First-principles data

When the reaction O-H* + MoCl5 → O-MoCl4* + HCl at a full inhibitor layer of 1,3-dimethylimidazol-2-ylidene (bound by IMe + H* → C5H9N2*; 0.7 per nm²) on amorphous SiO2 with 4.1 OH per nm² (1.45 nm² cell) is calculated with r²SCAN+rVV10 (remark: one patch of a glass that a learned potential made; the slab has a lower form), the q_Bader of the reacting O atom at the transition state is -1.39 e, the q_Bader of the reacting H atom at the transition state is 0.49 e, the q_Bader of the reacting Mo atom at the transition state is 2.18 e and the q_Bader of the reacting Cl atom at the transition state is -0.54 e.
When the reaction O-H* + HfCp(NMe2)3 → O-Hf(C5H5)(NMe2)2* + HNMe2 (HfCp(NMe2)3 = (cyclopentadienyl)tris(dimethylamido)hafnium) at a full inhibitor layer of methanethiol (bound by MeSH + OH* → CH3S* + H2O; 3.3 per nm²), less one molecule per cell, on a-HfO2 (6.7 OH/nm²) (supercell area of 1.19 nm²) is calculated with r²SCAN+rVV10 (remark: one patch of a glass that a learned potential made), the q_Bader of the reacting O atom at the transition state is -1.32 e, the q_Bader of the reacting H atom at the transition state is 0.43 e, the q_Bader of the reacting Hf atom at the transition state is 2.36 e and the q_Bader of the reacting N atom at the transition state is -1.16 e.
We ran r²SCAN+rVV10 on the reaction [C2H3O2]* + AlMe2(OiPr) → Me* + [C2H3O2]AlMe(OiPr)* (AlMe2(OiPr) = isopropoxodimethylaluminium) at a full inhibitor layer of acetic acid (bound by AcOH + OH* → C2H3O2* + H2O; 5.4 per nm²) on amorphous Al2O3 with 7.2 OH per nm² (1.11 nm² cell) (remark: one patch of a glass that a learned potential made; the reference layer relaxed to a lower form; the slab has a lower form) and found that its q_Bader of the reacting O atom at the transition state is -1.32 e and its q_Bader of the reacting C atom at the transition state is -0.79 e.
We ran r²SCAN+rVV10 on the reaction O-H* + HfCp(OMe)3 → O-Hf(OMe)3* + CpH (HfCp(OMe)3 = (cyclopentadienyl)trimethoxohafnium) on OH-covered Cu2O(100) (5.6 bridging OH per nm²), a model for native Cu oxide (supercell area of 1.43 nm²) and found that its q_Bader of the reacting O atom at the transition state is -1.23 e, its q_Bader of the reacting H atom at the transition state is 0.40 e and its q_Bader of the reacting Hf atom at the transition state is 2.60 e.
We ran r²SCAN+rVV10 on the reaction O-H* + Ru(tmm)(CO)3 → O-Ru(CO)3(tmm·H)* (Ru(tmm)(CO)3 = tricarbonyl(trimethylenemethane)ruthenium) at a full inhibitor layer of acetic acid (bound by AcOH + OH* → C2H3O2* + H2O; 4.1 per nm²), less one molecule per cell, on a-TiO2 (4.1 OH/nm²) (supercell area of 1.46 nm²) (remark: one patch of a glass that a learned potential made) and found that its q_Bader of the reacting O atom at the transition state is -1.17 e, its q_Bader of the reacting H atom at the transition state is 0.58 e, its q_Bader of the reacting Ru atom at the transition state is 0.95 e and its q_Bader of the reacting C atom at the transition state is -0.16 e.
When the reaction [C5H7O2]* + Ru(dmbd)(CO)3 → [C5H7O2]Ru(dmbd)(CO)2* + CO (Ru(dmbd)(CO)3 = tricarbonyl(2,3-dimethylbutadiene)ruthenium) at a full inhibitor layer of acetylacetone (enol) (bound by Hacac + NH2* → C5H7O2* + NH3; 3.4 per nm²), less one molecule per cell, on amorphous Si3N4 film surface with NH2 and NH site densities of 4.3 and 4.3 nm⁻², respectively (supercell area of 1.16 nm²) is calculated with r²SCAN+rVV10 (remark: an unconfirmed saddle; one patch of a glass that a learned potential made; the slab has a lower form), the q_Bader of the reacting O atom at the transition state is -1.19 e, the q_Bader of the reacting Ru atom at the transition state is 0.90 e and the q_Bader of the reacting C atom at the transition state is 1.11 e.
We ran r²SCAN+rVV10 on the reaction O-H* + O-MoF5* → (O)2MoF4* + HF (later ligand exchange; following O-H* + MoF6 → O-MoF5* + HF; the grafted Mo is bonded to one O and one OH of the surface) on a-InGaZnO4 with 6.9 OH/nm² (surface supercell of 1.16 nm²) (remark: one patch of a glass that a learned potential made) and found that its Bader charge of reacting O (TS) is -1.13 e, its Bader charge of reacting H (TS) is 0.68 e, its Bader charge of reacting Mo (TS) is 3.02 e and its Bader charge of reacting F (TS) is -0.74 e.
When the reaction [C4H10O3Si]H* + MoCl5 → [C4H10O3Si]MoCl4* + HCl at a full inhibitor layer of butyltrihydroxysilane (bound by Si(nBu)(OH)3 → SiC4H11O3* + ½ H2; 5.6 per nm²), less one molecule per cell, on clean TiN(100) surface (supercell area of 1.78 nm²) is calculated with r²SCAN+rVV10, the q_Bader of the reacting O atom at the transition state is -1.46 e, the q_Bader of the reacting H atom at the transition state is 0.55 e, the q_Bader of the reacting Mo atom at the transition state is 1.72 e and the q_Bader of the reacting Cl atom at the transition state is -0.65 e.
We ran r²SCAN+rVV10 on the reaction O-H* + (O)2GaMe* → (O)3Ga* + CH4 (later ligand exchange; following O-H* + GaMe3 → O-GaMe2* + CH4 and then O-H* + O-GaMe2* → (O)2GaMe* + CH4; the grafted Ga is bonded to two O and two OH of the surface) on (010)-oriented β-Ga2O3 with a hydroxylated surface, 5.8 terminal and 5.8 bridge-bonded OH per nm² (surface supercell of 1.37 nm²) and found that its Bader charge of reacting O (TS) is -1.29 e, its Bader charge of reacting H (TS) is 0.42 e, its Bader charge of reacting Ga (TS) is 1.92 e and its Bader charge of reacting C (TS) is -0.46 e.
When the reaction C6H9* + H2O → hexyne + OH* at a full inhibitor layer of 3-hexyne (bound by hexyne → C6H9* + ½ H2; 3.3 per nm²) on clean (110) facet of Mo (supercell area of 1.54 nm²) is calculated with r²SCAN+rVV10, the q_Bader of the reacting O atom at the transition state is -1.20 e and the q_Bader of the reacting H atom at the transition state is 0.44 e.